Calculations on Ba<sub>3</sub>PdAs<sub>2</sub> (space group Pnma, No. 62) with r2SCAN+rVV10 yield a mean Bader charge (Ba) of 1.22 e, a mean Bader charge (Pd) of -0.64 e and a mean Bader charge (As) of -1.51 e.
With r²SCAN, we obtain for Zr<sub>3</sub>Rh<sub>2</sub>IrGa<sub>3</sub> (space group P-62m, No. 189) a mean Bader charge (Zr) of 1.65 e, a mean Bader charge (Rh) of -1.66 e, a mean Bader charge (Ir) of -1.60 e and a mean Bader charge (Ga) of -0.01 e.
With r²SCAN, we obtain for La<sub>2</sub>TiPt<sub>3</sub>Si<sub>4</sub> (space group P-4m2, No. 115) a mean Bader charge (La) of 1.60 e, a mean Bader charge (Ti) of 1.30 e, a mean Bader charge (Pt) of -1.82 e and a mean Bader charge (Si) of 0.24 e.
Calculations on NbMnB4 (space group Pbam) with r²SCAN yield a mean Bader charge (Nb) of 1.60 e, a mean Bader charge (Mn) of 0.68 e and a mean Bader charge (B) of -0.57 e.
With r²SCAN, we obtain for MoFe<sub>4</sub>Ru (space group F-43m, No. 216) a mean Bader charge (Mo) of 0.60 e, a mean Bader charge (Fe) of -0.02 e and a mean Bader charge (Ru) of -0.50 e.
With r²SCAN, we obtain for SrPdSn<sub>3</sub> (space group I4mm, No. 107) a mean Bader charge (Sr) of 1.42 e, a mean Bader charge (Pd) of -0.94 e and a mean Bader charge (Sn) of -0.16 e.
With r²SCAN, we obtain for Mg<sub>2</sub>Cu<sub>6</sub>As<sub>5</sub> (space group I4/mmm, No. 139) a mean Bader charge (Mg) of 1.66 e, a mean Bader charge (Cu) of 0.19 e and a mean Bader charge (As) of -0.90 e.
With r²SCAN, we obtain for IrCu<sub>2</sub>Zn<sub>2</sub> (space group C2/c, No. 15) a mean Bader charge (Ir) of -0.91 e, a mean Bader charge (Cu) of 0.07 e and a mean Bader charge (Zn) of 0.38 e.
Calculations on WRu<sub>4</sub>Ga<sub>3</sub> (space group R-3m, No. 166) with r²SCAN yield a mean Bader charge (W) of 0.99 e, a mean Bader charge (Ru) of -0.64 e and a mean Bader charge (Ga) of 0.52 e.
With r2SCAN+rVV10, we obtain for Sr<sub>5</sub>Si<sub>2</sub>P<sub>6</sub> (space group Pbam, No. 55) a mean Bader charge (Sr) of 1.42 e, a mean Bader charge (Si) of 1.49 e and a mean Bader charge (P) of -1.68 e.
With r²SCAN, we obtain for ScTa<sub>4</sub>S<sub>8</sub> (space group P6<sub>3</sub>/mmc, No. 194) a mean Bader charge (Sc) of 1.83 e, a mean Bader charge (Ta) of 1.68 e and a mean Bader charge (S) of -1.07 e.
Calculations on CaScGaS<sub>4</sub> (space group Imma, No. 74) with r²SCAN yield a mean Bader charge (Ca) of 1.49 e, a mean Bader charge (Sc) of 1.89 e, a mean Bader charge (Ga) of 1.39 e and a mean Bader charge (S) of -1.19 e.
Calculations on Nb<sub>5</sub>N<sub>6</sub> (space group P6<sub>3</sub>/mcm, No. 193) with r²SCAN yield a mean Bader charge (Nb) of 1.94 e and a mean Bader charge (N) of -1.62 e.
With r²SCAN, we obtain for Rh<sub>3</sub>CuZn<sub>2</sub> (space group Cmmm, No. 65) a mean Bader charge (Rh) of -0.38 e, a mean Bader charge (Cu) of 0.22 e and a mean Bader charge (Zn) of 0.46 e.
With r²SCAN, we obtain for CrRhIr<sub>6</sub> (space group P4/mmm, No. 123) a mean Bader charge (Cr) of 1.14 e, a mean Bader charge (Rh) of 0.16 e and a mean Bader charge (Ir) of -0.22 e.
Calculations on NaTlGeF<sub>6</sub> (space group P312, No. 149) with r²SCAN yield a mean Bader charge (Na) of 0.91 e, a mean Bader charge (Tl) of 0.94 e, a mean Bader charge (Ge) of 2.79 e and a mean Bader charge (F) of -0.77 e.
Calculations on K<sub>3</sub>Ca<sub>2</sub>PaS<sub>6</sub> (space group C2/m, No. 12) with r2SCAN+rVV10 yield a mean Bader charge (K) of 0.80 e, a mean Bader charge (Ca) of 1.52 e, a mean Bader charge (Pa) of 2.37 e and a mean Bader charge (S) of -1.30 e.
With r²SCAN, we obtain for Hf<sub>2</sub>ReRh (space group Fm-3m, No. 225) a mean Bader charge (Hf) of 1.58 e, a mean Bader charge (Re) of -1.72 e and a mean Bader charge (Rh) of -1.43 e.
Calculations on Mn2Ge (space group P63/mmc) with r²SCAN yield a mean Bader charge (Mn) of 0.43 e and a mean Bader charge (Ge) of -0.85 e.
With r²SCAN, we obtain for UAuSn (space group P6<sub>3</sub>/mmc, No. 194) a mean Bader charge (U) of 1.46 e, a mean Bader charge (Au) of -1.14 e and a mean Bader charge (Sn) of -0.33 e.
With r²SCAN, we obtain for ZnIn<sub>9</sub>Bi<sub>2</sub> (space group P4/mmm, No. 123) a mean Bader charge (Zn) of -0.09 e, a mean Bader charge (In) of 0.07 e and a mean Bader charge (Bi) of -0.28 e.
Calculations on NaSrIrH<sub>6</sub> (space group F-43m, No. 216) with r²SCAN yield a mean Bader charge (Na) of 0.86 e, a mean Bader charge (Sr) of 1.54 e, a mean Bader charge (Ir) of -0.03 e and a mean Bader charge (H) of -0.40 e.
Calculations on LaMgSn6 (space group P4/mmm) with r²SCAN yield a mean Bader charge (La) of 1.33 e, a mean Bader charge (Mg) of 1.51 e and a mean Bader charge (Sn) of -0.47 e.
Calculations on Mn3YCa2O9 (space group Pnma) with r2SCAN+U yield a mean Bader charge (Ca) of 1.60 e, a mean Bader charge (Y) of 2.25 e, a mean Bader charge (Mn) of 1.94 e and a mean Bader charge (O) of -1.25 e.
Calculations on LiBa<sub>2</sub>Ag<sub>3</sub>Sb<sub>4</sub> (space group P-4m2, No. 115) with r2SCAN+rVV10 yield a mean Bader charge (Li) of 0.86 e, a mean Bader charge (Ba) of 1.32 e, a mean Bader charge (Ag) of -0.28 e and a mean Bader charge (Sb) of -0.66 e.
Calculations on LaMg<sub>6</sub>In<sub>4</sub> (space group P-6m2, No. 187) with r²SCAN yield a mean Bader charge (La) of 1.38 e, a mean Bader charge (Mg) of 1.40 e and a mean Bader charge (In) of -2.45 e.
Calculations on Rb<sub>6</sub>HgS<sub>4</sub> (space group P6<sub>3</sub>mc, No. 186) with r2SCAN+rVV10 yield a mean Bader charge (Rb) of 0.78 e, a mean Bader charge (Hg) of 0.42 e and a mean Bader charge (S) of -1.27 e.
With r²SCAN, we obtain for ScIrPtGa (space group Pmmm, No. 47) a mean Bader charge (Sc) of 1.67 e, a mean Bader charge (Ir) of -1.06 e, a mean Bader charge (Pt) of -1.13 e and a mean Bader charge (Ga) of 0.52 e.
With r2SCAN+rVV10, we obtain for Y<sub>8</sub>Sb<sub>3</sub>Te<sub>4</sub>S (space group R-3m, No. 166) a mean Bader charge (Y) of 1.68 e, a mean Bader charge (Sb) of -1.90 e, a mean Bader charge (Te) of -1.49 e and a mean Bader charge (S) of -1.82 e.
With r²SCAN, we obtain for CaMgGa<sub>6</sub> (space group Pmm2, No. 25) a mean Bader charge (Ca) of 1.33 e, a mean Bader charge (Mg) of 1.45 e and a mean Bader charge (Ga) of -0.46 e.
Calculations on NaErSe<sub>2</sub> (space group R-3m, No. 166) with r²SCAN yield a mean Bader charge (Na) of 0.86 e, a mean Bader charge (Er) of 1.91 e and a mean Bader charge (Se) of -1.39 e.
With r2SCAN+U, we obtain for FeAm<sub>3</sub>O<sub>6</sub> (space group Cmc2<sub>1</sub>, No. 36) a mean Bader charge (Fe) of 1.67 e, a mean Bader charge (Am) of 2.08 e and a mean Bader charge (O) of -1.32 e.